At the r2SCAN meta-GGA level, Ce2In3Ge3 [P1] shows a mean atomic volume of 25.3 Å^3/atom.
At the r2SCAN+rVV10 level, K2SnAs2S6 [P-3] shows an indirect-exciton binding energy Eb with phonon screening included of 0.1146 eV, a ground-state exciton binding energy including lattice screening of 0.1146 eV, a ground-state exciton radius with lattice screening of 7.4 Å, an upper phonon energy cutoff capturing nine-tenths of the lattice contribution to screening of 45 meV and a relative reduction in binding energy of the lowest exciton (direct or indirect) due to ionic screening of 41 %.
According to r2SCAN meta-GGA, ordered In0.75Ga0.25P [No. 215] has a theoretical density of 4.60 g cm⁻³, a formation energy with respect to competing phases of 19 meV atom⁻¹ and an energy of cohesion of 3.34 eV/atom.
According to HSE06 hybrid DFT, ScGaO3 [No. 185] has a calculated smallest valence-to-conduction band separation at the same k-point of 5.11 eV and a calculated fundamental gap including spin–orbit effects of 4.99 eV.
At the r2SCAN+rVV10 level, the thallium(I) hexafluoroantimonate(10-14) surface [No. 166] shows a surface formation energy of 0.23 J/m².
According to r2SCAN meta-GGA, Nb3Mo2Ru [No. 65] has an Ep,mid/Ep,max of the three principal plasma energies of 0.99, a planar-surface αs of 35 %, a light transmittance τv of a layer of thickness 200 nm under daylight illumination of 0.00 %, a plasmonic figure of merit −ε′/ε″ at 555 nm of 0.15, a reflectivity R(λ = 555 nm) of 62 % and an absolute reflectance anisotropy between polarizations at 555 nm of 1 points.
At the r2SCAN+U level, Fe7Ti5O18 [No. 1] shows a rigidity modulus of 71 GPa and a tensile modulus of 189 GPa.
According to Boltzmann equation in r2SCAN, InNbO4 [P2/c] has a wave-like tunneling fraction of the lattice thermal conductivity at 300 K from the Boltzmann transport equation with r2SCAN of 3.95 %, a max/min LTC anisotropy at 300 K (DFT-r2SCAN + BTE) of 1.80, a lowest directional κL at 300 K (r2SCAN) of 6.80 W/(m K), a mean relative phonon linewidth at 300 K (BTE, r2SCAN) of 1.73 % and an average κL at 300 K (BTE, r2SCAN) of 9.75 W/(m K).